## Cl on S's site with added H near the interface of amorphous HfO2 on monolayer MoS2, 1.3 Å into the monolayer MoS2 from interface 1
r2SCAN+rVV10 results
remark: one site in one model; one charge is only metastable; the same calculation in HSE06 missed its lab check
(0/-1) charge transition level above the VBM of monolayer MoS₂: 1.93 eV
(-1/-2) charge transition level above the VBM of monolayer MoS₂: 2.13 eV

## S vacancy near the interface between amorphous SiO₂ and monolayer MoS₂, SiO₂ on top, 1.5 Å into the monolayer MoS2 from interface 2, at a site bonded to 3 Mo
TASK results
remark: one site in one model; one charge is only metastable; a nearby site is lower; the defect moves or rebonds away from this site; not converged with the cell's size; a broken-symmetry spin state; the same calculation in HSE06 missed its lab check
(-1/-2) charge transition level above the VBM of monolayer MoS₂: 2.01 eV